First-principles data

BeCdZn2Se4 in R3m
functional: DFT (PBEsol)
c<sub>13</sub>: 40.25 GPa
c<sub>33</sub>: 126.8 GPa
c<sub>44</sub>: 22.00 GPa
ν<sub>VRH</sub>: 0.319
longitudinal wave velocity of the polycrystalline aggregate: 4.287 km/s
transverse sound velocity v<sub>t</sub> of the polycrystalline aggregate: 2.211 km/s